Computed values

Ta4Sn4C5Ge3 (P3m1) by rev-vdW-DF2 → calculated density 8.321 g/cm³, ⟨dNN⟩ 2.304 Å, unit-cell parameter a 3.428 Å, mean first-shell distance at the Ta site 2.086 Å
LaZrNO2 (I212121) by r2SCAN meta-GGA → calculated density 6.471 g/cm³, ⟨dNN⟩ 2.188 Å, unit-cell parameter a 5.882 Å, unit-cell parameter b 5.891 Å, length of lattice vector c 8.179 Å, mean Zr-site bond distance (CN = 6) 2.144 Å